When ordered Ba0.5Sr0.5Sn2 [P2/m] is calculated with DFT-r2SCAN, the average Sn-site bond length (3 nearest neighbors) is 2.935 Å.